Simulation summary

HfTiAsSb [P3m1], P3m1 order with 38% unlike pairs by HSE06 (remark: doubtful: it includes the strain energy of another functional's geometry) -> total-energy difference E − E(ordered P63mc) -114.6 meV atom⁻¹
trigonal antimony selenobromide (SbSeBr) [P3m1], P3m1 chemical order, 25% hetero-pairs by HSE06+D3(BJ) (remark: doubtful: it includes the strain energy of another functional's geometry) -> total-energy difference E − E(ordered P63mc) 174.2 meV atom⁻¹
hexagonal SrCaNI [P-6m2], P3m1 chemical order, 0% hetero-pairs by PBEsol+D3 (remark: doubtful: it includes the strain energy of another functional's geometry) -> total-energy difference E − E(ordered P63mc) 1.197 meV atom⁻¹